Task: estimate the r2SCAN result for a Zn atom (bonded to 3 O; 3.28 Å from the defect) at an O vacancy (charge +2; the missing O was bonded to 1 In and 2 Ga; nearest metals In at 2.5 Å, Ga at 2.6 Å, Ga at 2.8 Å, Zn at 3.3 Å and Zn at 3.3 Å) in low-density a-InGaZnO4 (ρ = 4.75 g/cm³) (remark: not checked against measurements; a learned potential made the glass; without the cell's charged background, about 0.2 eV higher per unit of positive charge; with the core hole its sign may differ).
Answer: initial-state Zn 1s binding energy relative to the average for zinc in the defect-free film 1.01 eV and initial-state zinc 1s core-electron binding energy minus that of the same atom without the defect 0.18 eV